Simulation summary

6-coordinate surface site on α-AlF₃(011̄2), reaction Al(CO)2* + 3 F* → Al vacancy + AlF3(CO)2(g) at a top Al atom (originally bonded to 6 F), cell area 1.92 nm² by ωB97M-V//r2SCAN+rVV10 (remark: not checked against measurements; a state may be metastable) => etch product desorption energy 2.83 eV
fluorine-terminated m-ZrO₂(1̄11) with a F surface density of 18.0 nm⁻², reaction Zr(NH3)* + 4 F* → Zr vacancy + ZrF4(NH3)(g) at a top Zr atom (originally bonded to 6 F; already out on the surface, 6.4 Å from its lattice site), surface: rebuilt, cell area: 1.33 nm² by RPBE//r2SCAN+rVV10 (remark: not checked against measurements; includes a rearrangement of the surface; the surface has many rebuilt forms, and lower ones may exist; the surface is metastable, as it has a lower form) => etch product desorption energy -0.21 eV